Simulation summary

7 µm of 2H-AlN, doped to 1e16 cm⁻³ by VASP (PBE) → V_(BR) 3390 V, E_max at breakdown 5.60 MV/cm, tunneling current density at breakdown (log10) -5.44 A/cm², drift velocity of electrons at breakdown 0.858 10⁷ cm/s
20 µm of 2H-C, doped to 2e15 cm⁻³ by VASP (PBE) → V_(BR) 4810 V, E_max at breakdown 3.04 MV/cm, minimum hole energy for impact ionisation 6.47 eV